DFT results

Task: estimate the DFT-HSE06 result for BiLuF6 (#187).
Answer: cell volume per atom 12.1 Å³ per atom

Task: estimate the DFT-HSE06 result for TlSbO3 (#57).
Answer: theoretical minimum direct band gap 2.62 eV

Task: estimate the DFT-r2SCAN result for Ir2Ca5Ge (#140).
Answer: theoretical E_gap 0.00 eV

Task: estimate the DFT-PBE result for IrOs5Ta2B (#129).
Answer: density 19.60 g/cm3, formation energy ΔE_cp relative to the most competing phases 18 meV atom⁻¹, cohesive energy E_c 8.31 eV per atom and DOS at E_F 0.59 per eV per atom

Q: What does r2SCAN+U give for BaFe2CmO5 (P4/mmm)?
A: The cell volume per atom is 13.2 Å³ per atom.

Task: estimate the r2SCAN+rVV10 result for Bi3O2S3 (#139).
Answer: formation energy -0.84 eV per atom

Task: estimate the DFT-r2SCAN result for LaNi2In (Pmma).
Answer: cell volume per atom 19.3 Å³ per atom

Q: What does DFT-r2SCAN give for Mn3NaGe4O12 (#204) (remark: the magnetic order is undecided)?
A: The maximum local magnetic moment is 3.87 μB, the volume magnetization μ_0M is 0.28 T, the absolute DOS spin polarization at E_F is 32 % and the energy by which FM order is favored over the best competing order is -7 meV per magnetic atom.

Q: What does DFT-PBE give for AlTm2Si2 (#71) (remark: 4f moments left out)?
A: The net magnetic moment μ is 0.00 Bohr magnetons per atom.

Q: What does DFT-PBEsol give for SnEu3I8 (#164)?
A: The non-f band gap (PBEsol, valence from the Hubbard-I limit) is 2.9 eV.

Task: estimate the DFT-r2SCAN result for CdAuSc (#189).
Answer: formation energy -0.60 eV per atom

Task: estimate the r2SCAN+rVV10 result for Hg2Ag2BaS4 (#2).
Answer: net magnetic moment μ 0.00 Bohr magnetons per atom

Q: What does r2SCAN+rVV10 give for rubidium beryllium phosphate (#173)?
A: The bulk elastic modulus is 86 GPa.

Task: estimate the r2SCAN+U+rVV10 result for Ni2AcYO5 (#123).
Answer: formation energy -2.59 eV per atom

Task: estimate the DFT-r2SCAN result for YCsF3 (#221) (without spin polarization).
Answer: cell volume per atom 19.5 Å³ per atom

Task: estimate the the learned potential PET-OMATPES (at r2SCAN+U+rVV10's structures) result for CrCaF5 (#15).
Answer: ΔE vs. the mixture or the other trial (MLIP) 14 meV atom⁻¹ and MLIP pressure at the DFT cell 1 GPa

Task: estimate the r2SCAN+U+rVV10 result for FeAgRb2Cl6 (#139).
Answer: net magnetic moment μ 0.00 Bohr magnetons per atom

Task: estimate the DFT-HSE06 result for Ba2NCl (#166).
Answer: net magnetic moment μ 0.00 Bohr magnetons per atom

Task: estimate the DFT-PBE result for MnLa3ON4 (#140).
Answer: maximum local magnetic moment 1.11 μB, volume magnetization μ_0M 0.00 T, absolute DOS spin polarization at E_F 0.0 % and energy by which FM order is favored over the best competing order -38.1 meV per magnetic atom

Q: What does DFT-HSE06 give for MnGeP2 (I-42d)?
A: The formation energy is -0.30 eV per atom.

Task: estimate the DFT-r2SCAN result for La2Fe3Co2Ni12 (R-3m).
Answer: formation energy -0.14 eV per atom

Task: estimate the DFT-PBE result for Rh2SrB2 (#139).
Answer: formation energy -0.53 eV per atom

Q: What does DFT-r2SCAN give for MnNpUB6 (#55)?
A: The net magnetic moment μ is 0.00 Bohr magnetons per atom.

Q: What does r2SCAN+U+rVV10 give for CoSr2O3Br (#11)?
A: The maximum local magnetic moment is 2.77 μB, the volume magnetization μ_0M is 0.00 T and the energy by which FM order is favored over the best competing order is -210 meV per magnetic atom.